Simulation summary

[r2SCAN+rVV10 shifted to the HSE06 gap] indium(III) telluride [No. 9]: calculated offset of the absorption onset above the band gap = 0.21 eV, direct-transition absorption onset at α = 10 × 10⁴ cm⁻¹ = 2.12 eV, direct absorption coefficient at 589 nm = 9.1 per μm, ideal PCE at 0.5 μm absorber thickness (direct transitions only) = 27.5 %
[r2SCAN+rVV10 shifted to the HSE06 gap] RbLaTeCl2 [Cmcm]: calculated offset of the absorption onset above the band gap = 0.00 eV, direct-transition absorption onset at α = 10 × 10⁴ cm⁻¹ = 3.65 eV, direct absorption coefficient at 589 nm = 5.6 per μm, ideal PCE at 0.5 μm absorber thickness (direct transitions only) = 25.2 %
[r2SCAN shifted to the HSE06 gap] FeGeOTe [No. 19]: calculated offset of the absorption onset above the band gap = 0.05 eV, direct-transition absorption onset at α = 10 × 10⁴ cm⁻¹ = 0.90 eV, direct absorption coefficient at 589 nm = 51 per μm, ideal PCE at 0.5 μm absorber thickness (direct transitions only) = 1.1 %
[r2SCAN shifted to the HSE06 gap] Ag3PS3 [No. 161]: calculated offset of the absorption onset above the band gap = 0.69 eV, direct-transition absorption onset at α = 10 × 10⁴ cm⁻¹ = 3.10 eV, direct absorption coefficient at 589 nm = 0.00 per μm, ideal PCE at 0.5 μm absorber thickness (direct transitions only) = 5.8 %
[r2SCAN shifted to the HSE06 gap] Li4HfRuO6 [No. 5]: calculated offset of the absorption onset above the band gap = 0.20 eV, direct-transition absorption onset at α = 10 × 10⁴ cm⁻¹ = 2.30 eV, direct absorption coefficient at 589 nm = 4.0 per μm, ideal PCE at 0.5 μm absorber thickness (direct transitions only) = 17.8 %
[r2SCAN shifted to the HSE06 gap] Nd3CoAlS7 [No. 173] (remark: 4f levels left out): calculated offset of the absorption onset above the band gap = 0.20 eV, direct-transition absorption onset at α = 10 × 10⁴ cm⁻¹ = 3.97 eV, direct absorption coefficient at 589 nm = 0.67 per μm, ideal PCE at 0.5 μm absorber thickness (direct transitions only) = 17.2 %
[r2SCAN shifted to the HSE06 gap] Na2TlInO4 [P2/m]: calculated offset of the absorption onset above the band gap = 0.69 eV, direct-transition absorption onset at α = 10 × 10⁴ cm⁻¹ = 3.61 eV, direct absorption coefficient at 589 nm = 0.00 per μm, ideal PCE at 0.5 μm absorber thickness (direct transitions only) = 4.4 %
[r2SCAN+rVV10 shifted to the HSE06 gap] C14H15N3O4 [No. 2]: calculated offset of the absorption onset above the band gap = 0.01 eV, direct-transition absorption onset at α = 10 × 10⁴ cm⁻¹ = 2.65 eV, direct absorption coefficient at 589 nm = 0.00 per μm, ideal PCE at 0.5 μm absorber thickness (direct transitions only) = 10.0 %
[r2SCAN shifted to the HSE06 gap] rhodium vanadate [No. 30]: calculated offset of the absorption onset above the band gap = 0.44 eV, direct-transition absorption onset at α = 10 × 10⁴ cm⁻¹ = 1.90 eV, direct absorption coefficient at 589 nm = 23 per μm, ideal PCE at 0.5 μm absorber thickness (direct transitions only) = 19.2 %
[r2SCAN shifted to the HSE06 gap] PbErCuS3 [No. 63] (remark: 4f levels left out): calculated offset of the absorption onset above the band gap = 0.27 eV, direct-transition absorption onset at α = 10 × 10⁴ cm⁻¹ = 3.23 eV, direct absorption coefficient at 589 nm = 0.00 per μm, ideal PCE at 0.5 μm absorber thickness (direct transitions only) = 8.2 %
[r2SCAN+rVV10 shifted to the HSE06 gap] TlDySe2 [No. 166] (remark: 4f levels left out): calculated offset of the absorption onset above the band gap = 1.09 eV, direct-transition absorption onset at α = 10 × 10⁴ cm⁻¹ = 3.34 eV, direct absorption coefficient at 589 nm = 0.00 per μm, ideal PCE at 0.5 μm absorber thickness (direct transitions only) = 4.4 %
[r2SCAN shifted to the HSE06 gap] CuAsO4 [No. 15]: calculated offset of the absorption onset above the band gap = 0.23 eV, direct-transition absorption onset at α = 10 × 10⁴ cm⁻¹ = 3.17 eV, direct absorption coefficient at 589 nm = 0.00 per μm, ideal PCE at 0.5 μm absorber thickness (direct transitions only) = 5.7 %
[r2SCAN shifted to the HSE06 gap] CaZnSnAs2 [No. 36]: calculated offset of the absorption onset above the band gap = 0.28 eV, direct-transition absorption onset at α = 10 × 10⁴ cm⁻¹ = 2.05 eV, direct absorption coefficient at 589 nm = 13 per μm, ideal PCE at 0.5 μm absorber thickness (direct transitions only) = 26.9 %
[r2SCAN+U shifted to the HSE06 gap] delafossite cuprous ferrite [No. 166]: calculated offset of the absorption onset above the band gap = 0.20 eV, direct-transition absorption onset at α = 10 × 10⁴ cm⁻¹ = 2.08 eV, direct absorption coefficient at 589 nm = 17 per μm, ideal PCE at 0.5 μm absorber thickness (direct transitions only) = 21.6 %
[r2SCAN shifted to the HSE06 gap] LaPd2F8 [No. 12]: calculated offset of the absorption onset above the band gap = 0.02 eV, direct-transition absorption onset at α = 10 × 10⁴ cm⁻¹ = 2.48 eV, direct absorption coefficient at 589 nm = 0.00 per μm, ideal PCE at 0.5 μm absorber thickness (direct transitions only) = 5.7 %
[r2SCAN+U shifted to the HSE06 gap] FeGa2SnO6 [No. 1]: calculated offset of the absorption onset above the band gap = 2.10 eV, direct-transition absorption onset at α = 10 × 10⁴ cm⁻¹ = 4.50 eV, direct absorption coefficient at 589 nm = 0.17 per μm, ideal PCE at 0.5 μm absorber thickness (direct transitions only) = 5.1 %